RhCl(PF₃) on O-precovered Rh(111) (6.0 O/nm²), cell cross-section 1.01 nm^2 by rev-vdW-DF2 -> q_ads (Bader) 0.22 e, adsorbate-induced work function change -0.45 eV, maximum harmonic vibrational wavenumber of the adsorbate 870 cm⁻¹
HBr(ads) on β-Si₃N₄(0001), surface termination 6.0 NH₂/nm² + 6.0 NH/nm², coverage 0.67 × 10¹⁴ cm⁻², molecular state by r²SCAN+rVV10 (remark: at best metastable, as a reacted form is lower in r2SCAN+rVV10) -> adsorbate net charge from Bader analysis -0.01 e, VL shift upon adsorption -0.09 eV
CH₃NC(C)O/Ru(101̄1) by rev-vdW-DF2 -> q_ads (Bader) -1.01 e, ΔΦ upon adsorption (1 adsorbate per 0.93 nm²) 0.14 eV, maximum harmonic vibrational wavenumber of the adsorbate 3008 cm⁻¹
hexafluoroacetylacetone (enol) adsorbed on bare amorphous InGaZnO4, coverage 0.86 × 10¹⁴ cm⁻², molecular state by r²SCAN+rVV10 (remark: one small patch, and a learned potential made the glass; at best metastable, as a reacted form is lower in r2SCAN+rVV10; a bond of the surface opens) -> adsorbate net charge from Bader analysis -0.17 e, VL shift upon adsorption 0.04 eV
adsorbed cyclo-CCHCH(O)CHCH on the (321) surface of molybdenum by rev-vdW-DF2 -> q_ads (Bader) -2.10 e, ΔΦ upon adsorption (1 adsorbate per 1.11 nm²) -0.28 eV, maximum harmonic vibrational wavenumber of the adsorbate 2998 cm⁻¹
Si(OEt)4 adsorbed on hydroxylated anatase TiO2(001), with 4.7 terminal OH per nm², coverage 0.78 × 10¹⁴ cm⁻², molecular state by r²SCAN+rVV10 (remark: the real surface's reconstruction is left out) -> adsorbate net charge from Bader analysis 0.23 e, VL shift upon adsorption -0.96 eV
H2S adsorbed on GaN(0001), with H on three in four of the top Ga atoms, coverage 0.95 × 10¹⁴ cm⁻², molecular state by r²SCAN+rVV10 (remark: the slab has an unscreened polarization field) -> adsorbate net charge from Bader analysis 0.13 e, VL shift upon adsorption -0.61 eV
N₂O on clean α-Al₂O₃(0001), coverage 0.73 × 10¹⁴ cm⁻², molecular state by r²SCAN+rVV10 -> adsorbate net charge from Bader analysis -0.01 e, VL shift upon adsorption -0.36 eV
Ni(CH2CHCH)Cp adsorbed on Ni-terminated δ-Ni2Si(100) (axes b < a < c) by rev-vdW-DF2 -> q_ads (Bader) -0.72 e, ΔΦ upon adsorption (1 adsorbate per 1.05 nm²) -0.88 eV, maximum harmonic vibrational wavenumber of the adsorbate 3097 cm⁻¹
N adatom on Co/Si-terminated CoSi(100) by rev-vdW-DF2 -> q_ads (Bader) -1.89 e, ΔΦ upon adsorption (1 adsorbate per 1.17 nm²) 0.10 eV, maximum harmonic vibrational wavenumber of the adsorbate 711 cm⁻¹
CH₃NHCH₂CH₂ on Ni/Si-terminated NiSi(111) by rev-vdW-DF2 -> q_ads (Bader) -0.67 e, ΔΦ upon adsorption (1 adsorbate per 1.16 nm²) -1.13 eV, maximum harmonic vibrational wavenumber of the adsorbate 3250 cm⁻¹
atomic chlorine adsorbed on the clean (0001) facet of Re, adsorbate surface density 0.95 × 10¹⁸ m⁻² by r²SCAN+rVV10 -> adsorbate net charge from Bader analysis -0.55 e, work function shift upon adsorption -0.12 eV, adsorbate spin magnetic moment from Hirshfeld partitioning (absolute value) 0.00 Bohr magnetons
Ta((CH3)3CNH)(NH3) adsorbed on N-terminated ε-TaN(10-11) by rev-vdW-DF2 -> q_ads (Bader) 0.78 e, ΔΦ upon adsorption (1 adsorbate per 1.12 nm²) -1.56 eV, maximum harmonic vibrational wavenumber of the adsorbate 3432 cm⁻¹
HCO on tetragonal MoSi₂(112) with Si termination by rev-vdW-DF2 -> q_ads (Bader) -1.66 e, ΔΦ upon adsorption (1 adsorbate per 1.24 nm²) 0.08 eV, maximum harmonic vibrational wavenumber of the adsorbate 2965 cm⁻¹
BuSH adsorbed on hydroxylated monoclinic HfO2(-111), with 2.3 terminal OH and 2.3 bridging OH per nm², coverage 0.76 × 10¹⁴ cm⁻², molecular state by r²SCAN+rVV10 -> adsorbate net charge from Bader analysis 0.04 e, VL shift upon adsorption -0.29 eV
CH₄ on free-standing single-layer h-BN, coverage 0.74 × 10¹⁴ cm⁻², molecular state by r²SCAN+rVV10 -> adsorbate net charge from Bader analysis 0.00 e, VL shift upon adsorption -0.01 eV